First-principles data

| Crystal | Symmetry | Functional | Result |
|---|---|---|---|
| Al8ThSr3 | #51 | r2SCAN | bulk modulus K 55 GPa |
| Al35BN36 | P3m1 | r2SCAN | calculated band gap 4.86 eV |
| AlPt3Ti2Ge3 | #156 | r2SCAN | shear modulus 51 GPa; Young's modulus 137 GPa |
| InScCu2O4 | #10 | HSE06 | formation energy from the elements -1.86 eV atom⁻¹ |